Simulation summary

We ran r2SCAN meta-GGA on Ca2HfRh5Si2 (P4/mbm) and found that its electric field gradient V_zz at Ca is 2.44 ×10²¹ V/m², its Ca quadrupolar asymmetry parameter η_Q is 0.62, its magnitude of e²qQ/h at the Ca site is 2.41 MHz, its max. NQR freq. (Ca) is 0.495 MHz, its electric field gradient V_zz at Hf is -1.29 ×10²¹ V/m² and its Hf quadrupolar asymmetry parameter η_Q is 0.00.

When PtLa6As2Se3 (#12) is calculated with r2SCAN+rVV10, the per-atom electron population of the occupied As(4s) states is 1.5, the centroid of the occupied As 4s PDOS (E_F = 0) is -10.48 eV, the per-atom electron population of the occupied As(4p) states is 3.7, the centroid of the occupied As 4p PDOS (E_F = 0) is -2.47 eV, the per-atom electron population of the occupied Se(4p) states is 4.5 and the centroid of the occupied Se 4p PDOS (E_F = 0) is -4.08 eV.

We ran r2SCAN+rVV10 on K2P3 (Fmmm) and found that its energy separation between the two highest valence bands is 0.76 eV.

When Al12Pt7Y2 (#174) is calculated with r2SCAN meta-GGA, the ρλ along the worst axis is 65.6 ×10⁻¹⁶ Ω m².

We ran r2SCAN meta-GGA on MgRuB (Cmcm) and found that its per-atom electron population of the occupied Ru(4d) states is 7.5, its centroid of the occupied Ru 4d PDOS (E_F = 0) is -3.27 eV, its per-atom electron population of the occupied B(2p) states is 2.6 and its centroid of the occupied B 2p PDOS (E_F = 0) is -4.49 eV.

We ran r2SCAN meta-GGA on Zn15Rh2Sr2 (#166) and found that its Sr-4d N(E_F) per eV per Sr atom is 0.73, its Rh-4d N(E_F) per eV per Rh atom is 0.71 and its Zn-3d N(E_F) per eV per Zn atom is 0.009.

When VKCl2F (#123) is calculated with HSE06 hybrid DFT, the computed minimum direct band gap is 3.81 eV.

We ran r2SCAN+rVV10 shifted to the HSE06 gap on NpY2Na2S6 (#12) and found that its n_∞ is 2.18, its high-frequency dielectric constant is 4.75, its index of refraction at 589 nm is 2.27, its long-wavelength birefringence is 0.163, its birefringence value (Δn) at λ = 589 nm is 0.195 and its Abbe number is 17.

We ran r2SCAN meta-GGA on TlI-type silver monochloride and found that its average Bader volume per Ag atom is 18.1 Å3 and its average Bader volume per Cl atom is 22.8 Å3.

When PtLu2 (#62) is calculated with r2SCAN meta-GGA, the ρλ along the worst axis is 41.4 ×10⁻¹⁶ Ω m².

We ran r2SCAN meta-GGA on NiZr5Sb9 (#85) and found that its formation energy is -0.6 eV per atom.

We ran r2SCAN meta-GGA on PaNiLa2S5 (#36) and found that its per-atom electron population of the occupied Pa(5f) states is 1.7, its centroid of the occupied Pa 5f PDOS (E_F = 0) is -1.58 eV, its per-atom electron population of the occupied S(3p) states is 4.5 and its centroid of the occupied S 3p PDOS (E_F = 0) is -4.07 eV.